First-principles data

Calculations on the Sc$_{\mathrm{Al}}$–Li$_{\mathrm{Al}}$ complex in w-AlN (Q = -1, S = 1/2, point group ~Cs) with r2SCAN on HSE06 geometries yield a total spin population on the Al atoms of 0.01 electrons, a total spin population on the Li atoms of 0.02 electrons, a total spin population on the N atoms of 0.98 electrons and a total spin population on the Sc atoms of 0.00 electrons.
With DD-PBE0 on HSE06 geometries, we obtain for the V$_{\mathrm{Al}}$–N$_{\mathrm{O}}$ complex in θ-Al$_{2}$O$_{3}$ (charge -2, spin 1, on the Al site with 4 O at a mean 1.77 Å and the O site with 3 Al at a mean 1.83 Å, about Cs symmetry) a total spin population on the Al atoms of 0.02 electrons, a total spin population on the N atoms of 1.77 electrons and a total spin population on the O atoms of 0.20 electrons.